Calculated properties

| Crystal | Symmetry | Case | Theory | Remark | Work function φ [eV] |
|---|---|---|---|---|---|
| rhombohedral LaScP₂ | R3̄m | (112̄0) surface plane, 11.9 Å film | WC | - | 3.6 |
| orthorhombic BaCa₂Sn | Cmcm | (001) surface plane, 13.5 Å film | rev-vdW-DF2 | - | 2.5 |
| tetragonal ScRhCuSi₂ | I4̄m2 | (100) surface plane, 3.8 Å film | HSE06 | - | 4.4 |
| InSbTe2 | R-3m | (10-10) surface, 3.8 Å film | r2SCAN | - | 4.8 |
| tetragonal GdCuGa₃ | I4mm | (100) surface plane, 6.1 Å film | PBEsol | - | 4.1 |
| orthorhombic SrMg₂Pt | Cmcm | (001) surface plane, 4.1 Å film | r2SCAN | - | 3.2 |
| hexagonal LaPdSi | P6₃/mmc | (112̄0) surface plane, 6.3 Å film | r2SCAN+rVV10+SOC | - | 3.5 |
| ScAu8Ga2 | C2/m | (001) surface, 13.0 Å film | HSE06 | - | 4.3 |
| SnTe5 | P2/m | (100) surface, 16.4 Å film | r2SCAN | - | 5.3 |
| NiAs-type NbS | - | (112̄0) surface plane, 4.9 Å film | PBEsol | - | 3.8 |
| orthorhombic NbW₂ | Cmmm | (100) surface plane, 9.6 Å film | MS-PBEl | - | 4.1 |
| orthorhombic Ag₅Cu₄ | Fmm2 | (010) surface plane, 5.9 Å film | PBEsol | - | 4.5 |
| tetragonal Ba₄Mg₃ | I4/mmm | (101) surface plane, 4.2 Å film | LDA | - | 1.2 |
| rhombohedral Hf₂TaSe₆ | R3̄ | 2D slab, 3 layers | vdW-DF-C09 | - | 5.1 |
| tetragonal Ti₂VGe₂ | P4/mbm | (101) surface plane, 10.8 Å film | r2SCAN | - | 4.1 |
| Zr₂PdAl | - | (110) surface slab, about 11 Å thick, with In for the outermost Al | LDA | - | 4.2 |
| cubic RhZnSn | F4̄3m | (110) surface plane, 8.6 Å film | HSE06 | - | 4.4 |
| tetragonal Ta₂Ru | I4/mmm | (001) surface plane, 4.8 Å film | PBEsol | - | 3.8 |
| hexagonal ScAgSn | P6̄m2 | (112̄0) surface plane, 11.7 Å film | WC | - | 4.3 |
| monoclinic Co₂PtNi₃Al₆ | P2/m | (100) surface plane, 6.1 Å film | PBEsol | - | 4.9 |
| tetragonal PdFeOTe | P4/nmm | (101) surface plane, 3.5 Å film | r2SCAN | doubtful: the cells may differ in a second way, such as a distortion that only some of them made, so their differences needn't come from the stated change | 5.1 |
| Ta5WC6 | C2/m | (100) surface, 14.1 Å film | optPBE-vdW | - | 4.4 |
| tetragonal YCuAs₂ | I4/mmm | (100) surface plane, 9.6 Å film | r2SCAN | - | 4.4 |
| tetragonal Zr₂AgIn | P4/mmm | (110) surface plane, 6.6 Å film | r2SCAN | - | 3.9 |
| rhombohedral PtCu₆ | R3̄ | (112̄0) surface plane, 10.2 Å film | PBEsol | - | 4.6 |
| monoclinic AgAl | P2₁/m | (001) surface plane, 13.3 Å film | r2SCAN+D3(BJ)-ATM+SOC | - | 4.5 |
| hexagonal Pd₆SnSb₂ | P6̄2m | (101̄0) surface plane, 6.4 Å film | MS-PBEl | - | 4.4 |
| hexagonal MgGa₂ | P6₃/mmc | (0001) surface plane, 6.8 Å film | r2SCAN | doubtful: the cells may differ in a second way, such as a distortion that only some of them made, so their differences needn't come from the stated change | 3.8 |
| tetragonal TiW₄ | I4/m | (101) surface plane, 8.6 Å film | HSE06 | - | 3.9 |
| tetragonal Pd₂Ag₂Al | I4/mmm | (110) surface plane, 8.2 Å film | PBEsol | - | 4.6 |
| tetragonal TiTe | P4/nmm | 2D slab, 2 layers | HISS | - | 3.9 |
| monoclinic CrFe₂Pd₈ | C2/m | (100) surface plane, 13.2 Å film | rMS-RPBEl | not the ground state | 4.2 |